DFT results

When Ni substituting for Au in AuSb2S2 in P-1 (1 in 6) is calculated with DFT (LDA) (remark: doubtful: it includes the strain energy of another functional's geometry), the substitution energy is -0.24 eV. When Fe3Co2 in I4/mmm is calculated with HISS, the net magnetic moment is 2.53 μB/atom.